* trigonal magnesium zinc oxide MgZn2O3 (P3m1, #156), Zn-site Fe (site 4 of 4), Fe doping level: 25%: BLYP net spin moment of the cell 4.094 μB, largest spin moment on one atom 3.626 μB
* ilmenite-type MnNiO3, Mn-site Mg, Mg doping level: 25%: PW91 (remark: not the ground state) net spin moment of the cell 15 μB, largest spin moment on one atom 2.858 μB
* monoclinic GeSi5N8 (Pm, #6), N-site C (site 6 of 8), 1/16 substitution: r2SCAN meta-GGA net spin moment of the cell 1 μB, largest spin moment on one atom 0.385 μB
* monoclinic SiGe (Cm, #8), neutral missing Si atom (next to 2 Ge and 2 Si), periodic cell with 36 atoms: HSE06 hybrid DFT (remark: doubtful) net spin moment of the cell 2 μB